DFT results

[r2SCAN, for the best-conducting or the mean polarisation] IrI2F2 (space group Cmmm): photon energy at which transitions between bands give an ε2 of 1 for the best-conducting or the mean polarisation = 1.25 eV, energy of the lowest plasmon for the best-conducting or the mean polarisation = 2.89 eV
[r2SCAN, for the best-conducting or the mean polarisation] Ca2YO3 (space group No. 12): photon energy at which transitions between bands give an ε2 of 1 for the best-conducting or the mean polarisation = 5.69 eV, energy of the lowest plasmon for the best-conducting or the mean polarisation = 2.55 eV
[r2SCAN+D4, for the best-conducting or the mean polarisation] zirconium tribromide (ZrBr3) (space group No. 193): photon energy at which transitions between bands give an ε2 of 1 for the best-conducting or the mean polarisation = 0.35 eV
[r2SCAN, for the best-conducting or the mean polarisation] Ag2Sr3O4Cl2 (space group No. 139): photon energy at which transitions between bands give an ε2 of 1 for the best-conducting or the mean polarisation = 1.64 eV, energy of the lowest plasmon for the best-conducting or the mean polarisation = 1.80 eV
[r2SCAN, for the best-conducting or the mean polarisation] Li3AgH2 (space group No. 164): photon energy at which transitions between bands give an ε2 of 1 for the best-conducting or the mean polarisation = 0.50 eV, energy of the lowest plasmon for the best-conducting or the mean polarisation = 2.95 eV